First-principles data

Crystal & Symmetry & Theory & Volume [Å³ per atom] \\
\hline
Ba2CaS3 & P-3m1 & MACE-MPA-0+D3(BJ) (machine-learned potential) & 29.1 \\